Formula, Space group, Case, Theory, Remark, Result
huanzalaite (MgWO4), -, +0.5% biaxial strain in the (001) plane, BLYP, doubtful, directionally averaged hole effective mass (harmonic mean) 3.785 m0
CBr3F3Ge, C2/m, at 4 GPa, rVV10, -, electron effective mass m* 1.35 m0
Mn2Au10AlIn, I4/mmm, spins ferromagnetic, BEEF-vdW, doubtful: it relaxed to a cell whose proportions differ from the given one's by over 8%, density of states within about 0.4 eV of the Fermi energy 0.426 states/eV per atom; electron spin polarization in an energy window around E_F -25.15 %; largest local magnetic moment (spin contribution) 4.235 Bohr magnetons
BaNbP2O8, P-3m1, -, PBEsol, -, formation enthalpy -2.66 eV/atom